## tetragonal Cu6TiMoSe8 (copper titanium molybdenum selenide) [P-42m], T = 300 K
r2SCAN meta-GGA results
lattice thermal conductivity κL of an individual 100 nm crystallite along the a axis: 2.7 W/(m·K)
lattice thermal conductivity along the b axis within a single 100 nm grain: 2.7 W/(m·K)
lattice thermal conductivity along the c axis within a single 100 nm grain: 2.6 W/(m·K)

## orthorhombic ZnBeSe2 (zinc beryllium selenide) [Pmn21]
r2SCAN meta-GGA results
remark: signs depend on the cell's orientation
r42: -1.00 pm/V
r23: -0.99 pm/V
r13: 0.88 pm/V
r51: 0.86 pm/V
r33: -0.04 pm/V

## orthorhombic chromium sulfur bromide (CrSBr) [Pmmn], T = 600 K
r²SCAN+rVV10 results
median heat-carrier speed in the least thermally conductive direction: 0.90 km/s
κ-weighted median phonon lifetime for transport along the least conductive direction: 7.8 ps

## SmMn(SeO3)2Cl [P-1], at 300 K
r²SCAN+U results
a-axis phonon thermal conductivity κph: 1.7 W/(m·K)
phonon thermal conductivity along b: 1.4 W/(m·K)
κ_lat (c axis): 1.5 W/(m·K)

## tetragonal beryllium sulphide (BeS) [P42/mnm], T = 300 K
r2SCAN meta-GGA results
ω at 50% κph accumulation: 134 1/cm
ω at 90% κph accumulation: 251 1/cm

## trigonal SrPtSbO6 [P312], T = 300 K
r2SCAN meta-GGA results
ω at 50% κph accumulation: 61 1/cm
ω at 90% κph accumulation: 134 1/cm

## Pb3GeO5 [P21], holes
HSE06 + spin-orbit coupling results
Seebeck coefficient at 900 K and a carrier concentration of 1e+18 cm⁻³: 737 uV/K
Seebeck coefficient at 900 K and a carrier concentration of 1e+19 cm⁻³: 538 uV/K
Seebeck coefficient at 900 K and a carrier concentration of 1e+20 cm⁻³: 342 uV/K
Seebeck coefficient at 900 K and a carrier concentration of 1e+21 cm⁻³: 158 uV/K

## trigonal BiInIrO6 (bismuth indium iridium oxide) [P-31c], T = 300 K
r2SCAN meta-GGA results
phonon thermal conductivity (κph): 1.8 W/(m·K)
phonon thermal conductivity of the isotopically pure crystal: 1.8 W/(m·K)
polycrystalline lattice thermal conductivity (100 nm grain size): 1.6 W/(m·K)
thermal diffusivity due to phonons: 0.72 mm²/s
CV/V: 2.47 MJ/(m³ K)
anharmonic phonon line width in % of frequency (heat-capacity-weighted average): 3.3

## trigonal Sr3Ga3Ge2TaO14 [P321], conduction-band electrons
HSE06 + spin-orbit coupling results
Seebeck coefficient at 900 K and a carrier concentration of 1e+18 cm⁻³: -539 uV/K
Seebeck coefficient at 900 K and a carrier concentration of 1e+19 cm⁻³: -342 uV/K
Seebeck coefficient at 900 K and a carrier concentration of 1e+20 cm⁻³: -160 uV/K

## CuPt-ordered GaAlAs2, holes
r²SCAN + spin-orbit coupling results
Seebeck coefficient at 900 K and a carrier concentration of 1e+18 cm⁻³: 652 uV/K
Seebeck coefficient at 900 K and a carrier concentration of 1e+19 cm⁻³: 456 uV/K
Seebeck coefficient at 900 K and a carrier concentration of 1e+20 cm⁻³: 267 uV/K
Seebeck coefficient at 900 K and a carrier concentration of 1e+21 cm⁻³: 118 uV/K

## CsNa3P4O12·4H2O [Imm2]
r2SCAN meta-GGA results
largest component of the Pockels tensor: 1.58 pm/V
max. electro-optic FOM (n³r): 5.26 pm/V
maximum n³r/ε with ε along the applied field: 1.25 pm/V

## tetragonal Cu4ZrSe4 (copper zirconium selenide) [I-42m]
r2SCAN meta-GGA results
Frohlich constant for electrons: 0.222
conduction-band polaron binding energy: 5.6 meV
polaron-renormalized electron effective mass: 0.48 m0
hole–LO-phonon Fröhlich coupling αh: 0.337
binding energy E_pol of a hole polaron: 8.5 meV
effective mass of the hole polaron: 1.2 m0

## tetragonal ZrCuSiAs [P4/nmm], conduction-band electrons
r²SCAN + spin-orbit coupling results
remark: The undoped crystal's own electrons and holes change the coefficient by 10 μV/K or more up to 10²¹ per cm³ at 300 K, up to 10²¹ at 600 K and up to 10²¹ at 900 K, and the second set's often at heavier doping and lower temperature too. Those values hang on the overlap, and on giving electrons and holes the same relaxation time. r2SCAN can close a real gap. HSE06 gives these bands no gap
Seebeck coefficient at 600 K and a carrier concentration of 1e+18 cm⁻³: -14 uV/K
Seebeck coefficient at 600 K and a carrier concentration of 1e+19 cm⁻³: -14 uV/K
Seebeck coefficient at 600 K and a carrier concentration of 1e+20 cm⁻³: -14 uV/K
Seebeck coefficient at 600 K and a carrier concentration of 1e+21 cm⁻³: -8 uV/K

## tetragonal Ba2CuScO4 (barium copper scandium oxide) [P4/mmm]
r2SCAN meta-GGA results
mean on-site interatomic force constant (IFC) for Ba: 98 N/m
mean on-site interatomic force constant (IFC) for Cu: 215 N/m
mean on-site interatomic force constant (IFC) for Sc: 258 N/m
mean on-site interatomic force constant (IFC) for O: 155 N/m

## rock-salt lead(II) telluride
r²SCAN+rVV10 results
orientation-averaged linear CTE (100 K): 18.5 10⁻⁶/K
orientation-averaged linear CTE (200 K): 19.7 10⁻⁶/K
orientation-averaged linear CTE (300 K): 20.0 10⁻⁶/K
orientation-averaged linear CTE (400 K): 20.0 10⁻⁶/K
orientation-averaged linear CTE (500 K): 20.0 10⁻⁶/K
orientation-averaged linear CTE (700 K): 20.0 10⁻⁶/K
expt.: linear thermal expansion coefficient 19.8 10⁻⁶/K (298 K)

## orthorhombic yttrium scandate (YScO3) [Imma], conduction-band electrons
HSE06 + spin-orbit coupling results
Seebeck coefficient at 300 K and a carrier concentration of 1e+18 cm⁻³: -432 uV/K
Seebeck coefficient at 300 K and a carrier concentration of 1e+19 cm⁻³: -240 uV/K
Seebeck coefficient at 300 K and a carrier concentration of 1e+20 cm⁻³: -84 uV/K
Seebeck coefficient at 300 K and a carrier concentration of 1e+21 cm⁻³: -37 uV/K

## orthorhombic Ag2ZnSnTe2S2 [Fmm2]
HSE06 + spin-orbit coupling results
intrinsic thermopower at 300 K with a scattering rate proportional to the density of states: -416 uV/K
intrinsic thermopower at 600 K with a scattering rate proportional to the density of states: -203 uV/K
intrinsic thermopower at 900 K with a scattering rate proportional to the density of states: -133 uV/K

## BaYCuTe3 [Cmcm], at 600 K
r²SCAN+rVV10 results
a-axis phonon thermal conductivity κph: 1.3 W/(m·K)
phonon thermal conductivity along b: 0.56 W/(m·K)
κ_lat (c axis): 0.72 W/(m·K)

## Hg2BeTe3 [Cmc21]
HSE06 + spin-orbit coupling results
σaa/τ at zero doping and T = 600 K: 0.00026 ×10¹⁸ per Ω m s
σaa/τ at zero doping and T = 900 K: 0.010 ×10¹⁸ per Ω m s
ratio of b-axis electrical conductivity to relaxation time at 600 K without doping: 0.00025 ×10¹⁸ per Ω m s
ratio of b-axis electrical conductivity to relaxation time at 900 K without doping: 0.0099 ×10¹⁸ per Ω m s
relaxation-time-normalized electrical conductivity of the undoped crystal parallel to the c axis at 600 K: 0.00022 ×10¹⁸ per Ω m s
relaxation-time-normalized electrical conductivity of the undoped crystal parallel to the c axis at 900 K: 0.0083 ×10¹⁸ per Ω m s

## orthorhombic NaCuTiS3 (sodium copper titanium sulfide) [Pnma], conduction-band electrons
HSE06 + spin-orbit coupling results
Seebeck coefficient at 300 K and a carrier concentration of 1e+18 cm⁻³: -628 uV/K
Seebeck coefficient at 300 K and a carrier concentration of 1e+19 cm⁻³: -429 uV/K
Seebeck coefficient at 300 K and a carrier concentration of 1e+20 cm⁻³: -231 uV/K
Seebeck coefficient at 300 K and a carrier concentration of 1e+21 cm⁻³: -46 uV/K

## tetragonal La2Ni5C3 (lanthanum nickel carbide) [P4/mbm], holes
r²SCAN + spin-orbit coupling results
remark: The undoped crystal's own electrons and holes change the coefficient by 10 μV/K or more up to 10²¹ per cm³ at 300 K, up to 10²¹ at 600 K and up to 10²¹ at 900 K, and the second set's often at heavier doping and lower temperature too. Those values hang on the overlap, and on giving electrons and holes the same relaxation time. r2SCAN can close a real gap
Seebeck coefficient at 600 K and a carrier concentration of 1e+18 cm⁻³: 39 uV/K
Seebeck coefficient at 600 K and a carrier concentration of 1e+19 cm⁻³: 40 uV/K
Seebeck coefficient at 600 K and a carrier concentration of 1e+20 cm⁻³: 45 uV/K
Seebeck coefficient at 600 K and a carrier concentration of 1e+21 cm⁻³: 79 uV/K

## cubic Na2Mg2P3O9N [P213], T = 600 K
r2SCAN meta-GGA results
phonon thermal conductivity (κph): 1.4 W/(m·K)
phonon thermal conductivity of the isotopically pure crystal: 1.4 W/(m·K)
polycrystalline lattice thermal conductivity (100 nm grain size): 1.3 W/(m·K)
thermal diffusivity due to phonons: 0.47 mm²/s
CV/V: 3.09 MJ/(m³ K)
anharmonic phonon line width in % of frequency (heat-capacity-weighted average): 5.8

## orthorhombic Ba4Mn3O10 (barium manganese oxide) [Cmce]
r²SCAN+U results
S11 at 0 K: 6.04 1/TPa
S22 at 0 K: 7.24 1/TPa
S33 at 0 K: 7.99 1/TPa
S12 at 0 K: -1.78 1/TPa
S13 at 0 K: -1.44 1/TPa
S23 at 0 K: -2.74 1/TPa

## orthorhombic Mg2ZnSe2S [Cmc21]
r2SCAN meta-GGA results
refractive index for light polarized along the a axis: 2.148
refractive index for light polarized along the b axis: 2.138
refractive index nc (E ∥ c): 2.164

## CaY2O4 [Cmcm]
r2SCAN meta-GGA results
high-frequency relative permittivity: 3.84
lattice contribution to the static dielectric constant: 22.8
refractive index (RI): 1.96
optical anisotropy Δn: 0.087
normal-incidence reflectivity from ε∞: 0.105
electronic polarizability: 11.5 Å³ per formula unit

## monoclinic RbSmP4O12 [C2/c]
r2SCAN meta-GGA results
maximum polar-mode LO frequency ωLO: 1353 1/cm

## orthorhombic TaTe3 (tantalum telluride) [Cmcm]
PBEsol + spin-orbit coupling results
dimensionless electron–phonon coupling (EPC) strength λ: 0.39
relative contribution of the three lowest phonon branches to λ: 20 %
superconducting Tc: 0.17 K
superconducting critical temperature Tc (anisotropic calculation): 0.18 K
superconducting transition temperature from the McMillan formula: 0.21 K
Allen-Dynes superconducting critical temperature: 0.21 K

## KLiSO4 [P31c]
r2SCAN meta-GGA results
maximum polar-mode LO frequency ωLO: 1202 1/cm

## orthorhombic MnO(SO4) [Pnma]
r²SCAN+U results
mean phonon frequency ⟨ω⟩ for Mn atoms: 321 1/cm
mean phonon frequency ⟨ω⟩ for S atoms: 676 1/cm
mean phonon frequency ⟨ω⟩ for O atoms: 511 1/cm

## hexagonal lanthanum trifluoride (LaF3) [P63/mmc]
r2SCAN meta-GGA results
shortest La–F bond length: 2.40 Å

## hexagonal La3MnFeS7 (lanthanum manganese iron sulfide) [P63]
r²SCAN and HSE06 results
maximum thickness-shear electromechanical coupling coefficient k²: 14.9 %
maximum effective transverse piezoelectric coefficient e31,f: 1.31 C/m²
maximum piezoelectric energy-harvesting figure of merit (FOM): 6.9 GPa

## As2TeSe2 [R-3m]
r²SCAN+rVV10 results
remark: has imaginary modes; without LO-TO splitting
highest optical phonon frequency at Γ: 232 1/cm